First-principles data

Crystal & System & Functional & Remark & Extra thermal resistivity at room temperature [m K/kW] \\
\hline
β-Si3N4 & C_Si center, 1E20 defects/cm3 of charge -2, C relaxes away from the ideal site, no phonon scattering by carriers, direction-averaged & PBEsol (partly with r2SCAN force constants) + T-matrix and Boltzmann transport & the same calculation in r2SCAN missed its lab check on dopants that give free carriers; the defect's scattering is probably a little low; this method makes the pure crystal's conductivity far too high & 4.8 \\